DFT-HSE06 run on Ba2SnTiO6 (#123) finished: calculated direct gap Eg,dir = 3.272 eV
GW (G0W0@PBEsol) run on BaZnPF (#129) finished: calculated direct gap Eg,dir = 1.186 eV
GW (G0W0@PBE) run on WO3 (#63) finished: calculated direct gap Eg,dir = 2.441 eV [lab value: WO3 (P21/c): smallest direct gap 3.5 eV (direct optical gap, photoelectrochemical)]
B3LYP run on CuInSe2 (#156), biaxially strained by +2% in the (0001) plane (remark: doubtful: the k-mesh, or the interpolation on it, may be too coarse) finished: calculated direct gap Eg,dir = 0.440 eV [lab value: unstrained CuInSe2 (chalcopyrite, I-42d): band gap 1.01 eV (300 K)]
DFT-PBEsol run on Ba2ZnSb2 (#72), biaxially strained by -0.5% in the (001) plane finished: calculated direct gap Eg,dir = 0.397 eV
HSE06@PBE run on SnCSi2O8 (#156) finished: calculated direct gap Eg,dir = 4.689 eV
HSE06@PBE run on HfZr2O6 (Immm), at 7.5 GPa finished: calculated direct gap Eg,dir = 5.733 eV
DFT (LDA) run on Hg2TeO3 (#28), under 2 GPa pressure finished: calculated direct gap Eg,dir = 1.864 eV